Computed values

[r2SCAN+rVV10] (0001) slab in vacuum with 2 cation layers cleaved from bulk wurtzite AlN (space group P6_3mc), 2×2 cell, with 1 × (N³⁻ added on the positive face and N³⁻ taken off on the negative face) per 33 Å² cell, faces named by its polarization as cut (remark: not checked against measurements; the film left that phase as it relaxed, and what it became depends on the search; the phase may yet survive in DFT): mean bond length of N bound to 3 cations (at the polarization's positive face) = 1.90 Å, mean Bader charge of N bound to 3 cations (at the polarization's positive face) = -2.12 e, mean bond length of N bound to 4 cations (at the polarization's positive face) = 1.91 Å, mean Bader charge of N bound to 4 cations (at the polarization's positive face) = -2.39 e